At the PBE level, ordered In0.6Al0.4As0.8Sb0.2 in R3m, No. 160 shows a lattice constant a of 4.303 Å, a lattice constant c of 53.06 Å, a density of 4.800 g/cm³, a mean distance to the nearest neighbour of 2.602 Å and a shortest distance between two atoms of 2.476 Å.